[r²SCAN+rVV10] GeNbO3F (P21/c), (100) surface: VBM depth below vacuum = 6.97 eV
[r²SCAN] vanadium dioxide(M): formation energy per atom = -2.62 eV per atom [measured: formation enthalpy -713 kJ/mol (298 K)]
[r²SCAN] Ta2NbOs2 (I4/mmm, tetragonal), (110) slab: electron work function = 4.51 eV
[r²SCAN+rVV10] MgScInS4 (Imma, orthorhombic), (121) slab: specific surface energy = 0.83 J/m²
[r²SCAN+U] La2WMoO6 (P21/c): cell volume per atom = 13.5 Å3/atom
[r²SCAN] Os4ZnAl6Ge (P2, monoclinic), (11-1) slab (remark: may be polar): specific surface energy = 2.19 J/m²
[r²SCAN+rVV10] MgHgTe2 (R-3m, rhombohedral): theoretical E_gap = 0.00 eV
[r²SCAN] ZnB2O4 (I-42d): formation energy per atom = -2.31 eV per atom